First-principles data

| formula | system | method | remark | result |
|---|---|---|---|---|
| amorphous indium gallium zinc oxide with an atomic ratio of In:Ga:Zn = 1:3:2 | Ga atom (neighbours O at 1.85, 1.95, 2.05 and 2.07 Å; H at 1.55 Å; nearest metal Ga at 3.06 Å; 1.55 Å from the defect) at interstitial H (charge -1; as H on metal; nearest metals Ga at 1.5 Å, Zn at 2.6 Å, Ga at 3.0 Å, Ga at 3.0 Å and Ga at 3.1 Å) | HSE06 on r2SCAN geometries | such values missed their lab check; a learned potential made the glass; usually not the lowest form at this charge | ⁷¹Ga QCC (C_Q) -41.3 MHz; electric field gradient asymmetry parameter 0.28 |
| a-InGaZnO₄ at a low density of 5.24 g/cm³ | Ga atom (bonded to 4 O; 3.77 Å from the defect) at an O vacancy (charge +2; the missing O was bonded to 1 Ga and 3 Zn; nearest metals Zn at 1.8 Å, Ga at 2.0 Å, Zn at 2.8 Å, Zn at 2.8 Å and In at 3.5 Å) | r²SCAN | such values missed their lab check; a learned potential made the glass; includes a lasting rearrangement of the glass | ⁷¹Ga QCC (C_Q) -17.3 MHz; electric field gradient asymmetry parameter 0.23 |
| amorphous Ga₂O₃ | Ga atom (bonded to 4 O at 1.83 to 1.90 Å), quenched sample no. 4, free of defects | r2SCAN with semicore states | such values missed their lab check; a learned potential made the glass | ⁷¹Ga QCC (C_Q) 15.0 MHz |
| a-GaZnO (Ga:Zn = 2:1) | Ga atom (bonded to 4 O; 2.81 Å from the defect) at an O vacancy holding two H (charge +2; as one H on metal and a hydroxyl; the missing O was bonded to 3 Ga; nearest metals Ga at 1.6 Å, Ga at 2.0 Å, Ga at 2.3 Å, Zn at 3.1 Å and Ga at 3.2 Å) | LAK on r2SCAN geometries | such values missed their lab check; a learned potential made the glass | ⁷¹Ga QCC (C_Q) -20.0 MHz |
| a-InGaO (In:Ga = 1:2) | Ga atom (bonded to 4 O; 3.31 Å from the defect) at an O vacancy (charge 0; the missing O was bonded to 4 Ga; nearest metals Ga at 1.8 Å, Ga at 2.1 Å, Ga at 2.3 Å, Ga at 2.3 Å and Ga at 3.2 Å) | r²SCAN | such values missed their lab check; a learned potential made the glass | ⁷¹Ga QCC (C_Q) -7.8 MHz; electric field gradient asymmetry parameter 0.86 |
| amorphous indium gallium zinc oxide with an atomic ratio of In:Ga:Zn = 1:2:1 | Ga atom (bonded to 4 O; 2.95 Å from the defect) at interstitial H (charge +1; as a hydroxyl; nearest metals Ga at 2.5 Å, In at 2.7 Å, Zn at 2.7 Å, In at 2.9 Å and Ga at 2.9 Å) | LAK on r2SCAN geometries | such values missed their lab check; a learned potential made the glass | ⁷¹Ga QCC (C_Q) 13.8 MHz |
| amorphous In-Ga-Zn oxide (In:Ga:Zn = 1:1:2) | Ga atom (bonded to 4 O at 1.80 to 1.87 Å), defect-free, quenched sample 2 | LAK on r2SCAN geometries | such values missed their lab check; a learned potential made the glass; the sign means little, as η is near 1 | ⁷¹Ga QCC (C_Q) 12.8 MHz |
| a-InGaO (In:Ga = 1:1) | Ga atom (bonded to 5 O at 1.83 to 2.08 Å), quenched sample no. 3, free of defects | LAK on r2SCAN geometries | such values missed their lab check; a learned potential made the glass | ⁷¹Ga QCC (C_Q) -23.8 MHz |